Computed values

Q: What does DFT-r2SCAN give for NaTa₁₂Nb₄W₅TeSe in P4/nmm, tetragonal?
A: The formation energy is -0.17 eV/atom.

Q: What does DFT-r2SCAN give for PbGd₁₅O₂₄ in P1, triclinic?
A: The formation energy is -3.55 eV/atom.

Q: What does r2SCAN+D4 give for BiAl₂O₃F₃ in P31m, trigonal?
A: The formation energy is -3.06 eV/atom.

Q: What does vdW-DF3-opt2 give for BiInO3 in R-3?
A: The formation energy is -1.49 eV/atom.

Task: estimate the DFT-r2SCAN result for SrCu₇Mn₄Ge₄PSe₁₅ in P1, triclinic.
Answer: formation energy -0.50 eV/atom

Task: estimate the DFT-r2SCAN result for Sr₂Mn₂O₄Se in Pnma, orthorhombic.
Answer: formation energy -2.45 eV/atom

Q: What does r2SCAN+rVV10 give for Zn11SnTe8Se4 in P1?
A: The formation energy is -0.54 eV/atom.

Q: What does DFT-r2SCAN give for Ta6Nb2C5As4 in P2/m (no spin)?
A: The formation energy is -0.59 eV/atom.

Q: What does DFT-r2SCAN give for CaMg₁₅Ge₁₆AsN₃₁ in P1, triclinic?
A: The formation energy is -0.68 eV/atom.

Q: What does r2SCAN+U give for GeMo₇Si₁₆O₄₈ in P2, monoclinic?
A: The formation energy is -2.68 eV/atom.

Task: estimate the DFT-r2SCAN result for SiP₂O₇ in P6₃/m, hexagonal.
Answer: formation energy -2.50 eV/atom

Q: What does DFT-r2SCAN give for Al₂₄SnGe₄TcO₄₈ in P2, monoclinic?
A: The formation energy is -2.94 eV/atom.